DFT results

* Hf2S (dihafnium sulfide) (P6_3/mmc), +2.4% [11-20] uniaxial strain: LDA computed electronic band gap 0.00 eV
* LuHBrI (P63mc): vdW-DF volume per atom 25.5 Å³/atom
* YTiCu2 intermetallic (P4/mmm): PET-OMat-S (machine-learned potential) formation energy from the elements -0.10 eV atom⁻¹
* zirconium gallium antimonide (Zr6GaSb) (Pm-3): PBEsol lowest ω_opt(Γ) (< 0 if imaginary) 92.07 cm-1